Computed values

[r²SCAN] In2Pd8S (P4/mmm): unscreened intraband plasma energy = 3.03 eV, smallest eigenvalue of the unscreened plasma frequency tensor = 2.73 eV, −ε1/ε2 at 633 nm = 0.38, total solar absorptance of an opaque surface = 36 %, T_lum (film thickness 10 nm) = 22 %, energy width ΔE of the hyperbolic window = 0.00 eV
[r²SCAN] Zr3Hf2ScN6 (C2/m): abs. cross section per particle volume (small sphere in water, 400–700 nm) = 63 μm²/μm³, abs. cross section per particle volume (small sphere in water, 700–1350 nm) = 1.2 μm²/μm³
[r²SCAN] SnGa2Au4Ca (R-3m): unscreened intraband plasma energy = 5.74 eV, smallest eigenvalue of the unscreened plasma frequency tensor = 2.64 eV, ħω of the lowest plasmon = 12.09 eV, −ε1/ε2 at 633 nm = 0.81, total solar absorptance of an opaque surface = 26 %, T_lum (film thickness 10 nm) = 18 %
[r²SCAN] Ca2MnNi3Ge4 (P-4m2): compression modulus = 96 GPa
[r²SCAN+rVV10 shifted to the HSE06 gap] Zn(N3)2 (zinc azide) (P21/c): real part of the refractive index at 589 nm with the electric field 19° off the a axis = 1.55, RI at 589 nm (along b) = 2.04, n (λ = 589 nm, E at 40° to c) = 2.19
[r²SCAN] In15GaSn4 (P4/mmm): L* = 95, a* value = 0.00, CIELAB b* = 0.00, chroma (C*ab) = 0.00
[r²SCAN+U+rVV10] PtFe2I8 (C2/m): magnetic moment per atom = 0.00 μ_B/atom
[r²SCAN] HoNd2Cs3O6 (C2/m): E(VB) − E(VB−1) = 0.00 eV
[r²SCAN] AgPd6As (C2/m): DOS at the Fermi level = 0.52 per eV per atom
[r²SCAN] Ga8Ir4B (I41/acd): occupation n_2p per B atom = 2.3, occupied B 2p band center relative to the Fermi level = -5.22 eV
[r²SCAN] ordered Hf0.2Zr0.8Co (P4/mmm) (remark: metallic, and in good metals electrons carry most of the heat): B/G = 1.93, longitudinal sound velocity vL = 5.21 km s⁻¹, vt = 2.89 km s⁻¹, mean sound speed = 3.21 km s⁻¹, Debye temperature = 377 K, minimum lattice thermal conductivity = 0.95 W/m·K
[r²SCAN+rVV10] C10H12La2O16 (P21/c): 11 component of the elastic stiffness tensor in Voigt notation = 92.7 GPa, 12 component of the elastic stiffness tensor in Voigt notation = 26.3 GPa, 13 component of the elastic stiffness tensor in Voigt notation = 23.1 GPa, 22 component of the elastic stiffness tensor in Voigt notation = 68.0 GPa, 23 component of the elastic stiffness tensor in Voigt notation = 36.1 GPa, 33 component of the elastic stiffness tensor in Voigt notation = 52.4 GPa